Calculated properties

Within r2SCAN+rVV10, a-Sn₂₅.₇Zr₇.₇O₆₆.₇ (remark: a learned potential made the glass; this method failed its lab check; its conductivities tend to be low) is found to have a Allen-Feldman thermal conductivity (600 K) of 1.00 W/(m K).

Within r2SCAN+rVV10, a-Nb₁₄.₃Ta₁₄.₃O₇₁.₄ (remark: a learned potential made the glass; this method failed its lab check; its conductivities tend to be low) is found to have a Allen-Feldman thermal conductivity (100 K) of 0.368 W/(m K), a Allen-Feldman thermal conductivity (150 K) of 0.499 W/(m K), a Allen-Feldman thermal conductivity (200 K) of 0.590 W/(m K), a Allen-Feldman thermal conductivity (250 K) of 0.655 W/(m K), a Allen-Feldman thermal conductivity (400 K) of 0.765 W/(m K) and a Allen-Feldman thermal conductivity (500 K) of 0.801 W/(m K).

Within r2SCAN+rVV10, a-Si–Ca–O–N (29.3 at.% Si, 13.2 at.% Ca, 28.7 at.% O and 28.7 at.% N) (remark: a learned potential made the glass; this method failed its lab check; its conductivities tend to be low) is found to have a Allen-Feldman thermal conductivity (100 K) of 0.442 W/(m K), a Allen-Feldman thermal conductivity (150 K) of 0.643 W/(m K), a Allen-Feldman thermal conductivity (200 K) of 0.786 W/(m K), a Allen-Feldman thermal conductivity (250 K) of 0.890 W/(m K), a Allen-Feldman thermal conductivity (400 K) of 1.07 W/(m K) and a Allen-Feldman thermal conductivity (500 K) of 1.13 W/(m K).

amorphous Si75La11Ba8K6 oxide was studied in r2SCAN+rVV10 (remark: a learned potential made the glass; this method failed its lab check; its conductivities tend to be low), where its Allen-Feldman thermal conductivity (100 K) equals 0.358 W/(m K), its Allen-Feldman thermal conductivity (150 K) equals 0.481 W/(m K), its Allen-Feldman thermal conductivity (200 K) equals 0.569 W/(m K), its Allen-Feldman thermal conductivity (250 K) equals 0.633 W/(m K), its Allen-Feldman thermal conductivity (400 K) equals 0.751 W/(m K) and its Allen-Feldman thermal conductivity (500 K) equals 0.794 W/(m K).

Within r2SCAN+rVV10, a-Al₂₁.₈Si₁₅.₂O₆₃ (remark: a learned potential made the glass; this method failed its lab check; its conductivities tend to be low) is found to have a Allen-Feldman thermal conductivity (600 K) of 1.31 W/(m K).

a-AsSe (atomic ratio As:Se = 39:61) was studied in r2SCAN+rVV10 (remark: a learned potential made the glass; this method failed its lab check; its conductivities tend to be low), where its Allen-Feldman thermal conductivity (600 K) equals 0.149 W/(m K).

a-Zn₂₄.₁In₁₀.₃Si₈.₆O₅₆.₉ was studied in r2SCAN+rVV10 (remark: a learned potential made the glass; this method failed its lab check; its conductivities tend to be low), where its Allen-Feldman thermal conductivity (600 K) equals 0.766 W/(m K).

a-Ti₂₇.₄Hf₃.₇Bi₂.₇O₆₆.₂ was studied in r2SCAN+rVV10 (remark: a learned potential made the glass; this method failed its lab check; its conductivities tend to be low), where its Allen-Feldman thermal conductivity (100 K) equals 0.440 W/(m K), its Allen-Feldman thermal conductivity (150 K) equals 0.662 W/(m K), its Allen-Feldman thermal conductivity (200 K) equals 0.828 W/(m K), its Allen-Feldman thermal conductivity (250 K) equals 0.947 W/(m K), its Allen-Feldman thermal conductivity (400 K) equals 1.14 W/(m K) and its Allen-Feldman thermal conductivity (500 K) equals 1.20 W/(m K).

Within r2SCAN+rVV10, a-Al₃₁.₁Hf₄.₈Sr₄O₆₀.₂ (remark: a learned potential made the glass; this method failed its lab check; its conductivities tend to be low) is found to have a Allen-Feldman thermal conductivity (100 K) of 0.420 W/(m K), a Allen-Feldman thermal conductivity (150 K) of 0.636 W/(m K), a Allen-Feldman thermal conductivity (200 K) of 0.801 W/(m K), a Allen-Feldman thermal conductivity (250 K) of 0.924 W/(m K), a Allen-Feldman thermal conductivity (400 K) of 1.13 W/(m K) and a Allen-Feldman thermal conductivity (500 K) of 1.20 W/(m K).

amorphous Si58C42 at 2.481 g/cm³ was studied in r2SCAN+rVV10 (remark: a learned potential made the glass; this method failed its lab check; its conductivities tend to be low), where its Allen-Feldman thermal conductivity (600 K) equals 1.15 W/(m K).

a-GeAsSe (atomic ratio Ge:As:Se = 10:17:73) was studied in r2SCAN+rVV10 (remark: a learned potential made the glass; this method failed its lab check; its conductivities tend to be low), where its Allen-Feldman thermal conductivity (600 K) equals 0.145 W/(m K).

a-Hf₁₇.₄Nb₇.₇Al₄.₇La₃.₇O₆₆.₆ was studied in r2SCAN+rVV10 (remark: a learned potential made the glass; this method failed its lab check; its conductivities tend to be low), where its Allen-Feldman thermal conductivity (600 K) equals 0.940 W/(m K).

Within r2SCAN+rVV10, a-Zn₃₅.₈Ga₁₁.₃O₅₂.₈ (remark: a learned potential made the glass; this method failed its lab check; its conductivities tend to be low) is found to have a Allen-Feldman thermal conductivity (600 K) of 0.857 W/(m K).

Within r2SCAN+rVV10, a-Sn₂₁.₈Zn₇.₁Hf₆.₈O₆₄.₃ (remark: a learned potential made the glass; this method failed its lab check; its conductivities tend to be low) is found to have a Allen-Feldman thermal conductivity (600 K) of 0.948 W/(m K).

a-Si₁₉.₉Ti₇.₄Ca₄.₆B₃.₅O₆₄.₅ was studied in r2SCAN+rVV10 (remark: a learned potential made the glass; this method failed its lab check; its conductivities tend to be low), where its Allen-Feldman thermal conductivity (100 K) equals 0.418 W/(m K), its Allen-Feldman thermal conductivity (150 K) equals 0.568 W/(m K), its Allen-Feldman thermal conductivity (200 K) equals 0.670 W/(m K), its Allen-Feldman thermal conductivity (250 K) equals 0.744 W/(m K), its Allen-Feldman thermal conductivity (400 K) equals 0.874 W/(m K) and its Allen-Feldman thermal conductivity (500 K) equals 0.921 W/(m K).

Within r2SCAN+rVV10, a-Si₁₁.₃Ti₂.₃Te₁₉.₇O₆₆.₇ (remark: a learned potential made the glass; this method failed its lab check; its conductivities tend to be low) is found to have a Allen-Feldman thermal conductivity (100 K) of 0.324 W/(m K), a Allen-Feldman thermal conductivity (150 K) of 0.419 W/(m K), a Allen-Feldman thermal conductivity (200 K) of 0.484 W/(m K), a Allen-Feldman thermal conductivity (250 K) of 0.530 W/(m K), a Allen-Feldman thermal conductivity (400 K) of 0.610 W/(m K) and a Allen-Feldman thermal conductivity (500 K) of 0.638 W/(m K).

Within r2SCAN+rVV10, a-Zr₁₇.₅Bi₁₃.₆Nb₃.₈O₆₅ (remark: a learned potential made the glass; this method failed its lab check; its conductivities tend to be low) is found to have a Allen-Feldman thermal conductivity (600 K) of 0.835 W/(m K).

Within r2SCAN+rVV10, a-SiN:H (49 at.% Si, 11 at.% N and 40 at.% H, 1.806 g/cm3) (remark: a learned potential made the glass; this method failed its lab check; its conductivities tend to be low) is found to have a Allen-Feldman thermal conductivity (100 K) of 0.259 W/(m K), a Allen-Feldman thermal conductivity (150 K) of 0.330 W/(m K), a Allen-Feldman thermal conductivity (200 K) of 0.375 W/(m K), a Allen-Feldman thermal conductivity (250 K) of 0.405 W/(m K), a Allen-Feldman thermal conductivity (400 K) of 0.452 W/(m K) and a Allen-Feldman thermal conductivity (500 K) of 0.467 W/(m K).

a-SiBC:H (25 at.% Si, 58 at.% B, 8 at.% C and 9 at.% H, 1.872 g/cm3) was studied in r2SCAN+rVV10 (remark: a learned potential made the glass; this method failed its lab check; its conductivities tend to be low), where its Allen-Feldman thermal conductivity (600 K) equals 0.774 W/(m K).

amorphous As37Ge31S32 was studied in r2SCAN+rVV10 (remark: a learned potential made the glass; this method failed its lab check; its conductivities tend to be low), where its Allen-Feldman thermal conductivity (600 K) equals 0.214 W/(m K).

a-Si–O–Na–Ca–Mg–Al (19.43 at.% Si, 55.48 at.% O, 17.67 at.% Na, 3.89 at.% Ca, 2.83 at.% Mg and 0.71 at.% Al) was studied in r2SCAN+rVV10 (remark: a learned potential made the glass; the cells have voids; this method failed its lab check; its conductivities tend to be low), where its Allen-Feldman thermal conductivity (600 K) equals 0.888 W/(m K).

Within r2SCAN+rVV10, amorphous In57Ga43 oxide (remark: a learned potential made the glass; this method failed its lab check; its conductivities tend to be low) is found to have a Allen-Feldman thermal conductivity (100 K) of 0.455 W/(m K), a Allen-Feldman thermal conductivity (150 K) of 0.596 W/(m K), a Allen-Feldman thermal conductivity (200 K) of 0.691 W/(m K), a Allen-Feldman thermal conductivity (250 K) of 0.755 W/(m K), a Allen-Feldman thermal conductivity (400 K) of 0.855 W/(m K) and a Allen-Feldman thermal conductivity (500 K) of 0.884 W/(m K).

a-SiN₁.₂₂₂ (2.443 g/cm3) was studied in r2SCAN+rVV10 (remark: a learned potential made the glass; this method failed its lab check; its conductivities tend to be low), where its Allen-Feldman thermal conductivity (100 K) equals 0.402 W/(m K), its Allen-Feldman thermal conductivity (150 K) equals 0.641 W/(m K), its Allen-Feldman thermal conductivity (200 K) equals 0.825 W/(m K), its Allen-Feldman thermal conductivity (250 K) equals 0.962 W/(m K), its Allen-Feldman thermal conductivity (400 K) equals 1.20 W/(m K) and its Allen-Feldman thermal conductivity (500 K) equals 1.29 W/(m K).

a-Al₂₀.₄B₁₉.₆O₆₀ was studied in r2SCAN+rVV10 (remark: a learned potential made the glass; this method failed its lab check; its conductivities tend to be low), where its Allen-Feldman thermal conductivity (600 K) equals 1.14 W/(m K).

Within r2SCAN+rVV10, a-Nb₁₆.₂Ti₁₄.₄O₆₉.₄ (remark: a learned potential made the glass; this method failed its lab check; its conductivities tend to be low) is found to have a Allen-Feldman thermal conductivity (100 K) of 0.441 W/(m K), a Allen-Feldman thermal conductivity (150 K) of 0.619 W/(m K), a Allen-Feldman thermal conductivity (200 K) of 0.747 W/(m K), a Allen-Feldman thermal conductivity (250 K) of 0.839 W/(m K), a Allen-Feldman thermal conductivity (400 K) of 0.994 W/(m K) and a Allen-Feldman thermal conductivity (500 K) of 1.04 W/(m K).

Within r2SCAN+rVV10, a-Na–O–K–Ba–Al–Si–P (3.45 at.% Na, 65.2 at.% O, 4.09 at.% K, 2.31 at.% Ba, 3.04 at.% Al, 0.45 at.% Si and 21.46 at.% P) (remark: a learned potential made the glass; this method failed its lab check; its conductivities tend to be low) is found to have a Allen-Feldman thermal conductivity (600 K) of 0.541 W/(m K).

amorphous In75Hf25 oxide was studied in r2SCAN+rVV10 (remark: a learned potential made the glass; this method failed its lab check; its conductivities tend to be low), where its Allen-Feldman thermal conductivity (600 K) equals 0.900 W/(m K).

amorphous As30Te59Se11 was studied in r2SCAN+rVV10 (remark: a learned potential made the glass; this method failed its lab check; its conductivities tend to be low), where its Allen-Feldman thermal conductivity (600 K) equals 0.131 W/(m K).

amorphous Hf67Zr25Zn8 oxide was studied in r2SCAN+rVV10 (remark: a learned potential made the glass; this method failed its lab check; its conductivities tend to be low), where its Allen-Feldman thermal conductivity (600 K) equals 1.01 W/(m K).

Within r2SCAN+rVV10, a-Sn₂₁.₇Ge₉.₃Zn₃.₄O₆₅.₅ (remark: a learned potential made the glass; this method failed its lab check; its conductivities tend to be low) is found to have a Allen-Feldman thermal conductivity (600 K) of 0.852 W/(m K).

amorphous Zn54Ge30W16 oxide was studied in r2SCAN+rVV10 (remark: a learned potential made the glass; this method failed its lab check; its conductivities tend to be low), where its Allen-Feldman thermal conductivity (600 K) equals 0.684 W/(m K).

a-InSeS (atomic ratio In:Se:S = 15:66:19) was studied in r2SCAN+rVV10 (remark: a learned potential made the glass; this method failed its lab check; its conductivities tend to be low), where its Allen-Feldman thermal conductivity (100 K) equals 0.134 W/(m K), its Allen-Feldman thermal conductivity (150 K) equals 0.141 W/(m K), its Allen-Feldman thermal conductivity (200 K) equals 0.144 W/(m K), its Allen-Feldman thermal conductivity (250 K) equals 0.145 W/(m K), its Allen-Feldman thermal conductivity (400 K) equals 0.147 W/(m K) and its Allen-Feldman thermal conductivity (500 K) equals 0.147 W/(m K).